Calculated properties

[r2SCAN+rVV10] a 5-layer stack of WSe2 in AbA CaC AbA BcB CbC stacking, sites lettered from the bottom, anions in capitals (remark: not checked against measurements): change in average atomic-site electrostatic potential from layer 4 to layer 5 (numbered from the bottom up) = -8.0 mV, charge transfer (CT) in electrons from lower layer 4 to upper layer 5 = 0.08 ×10¹² cm⁻²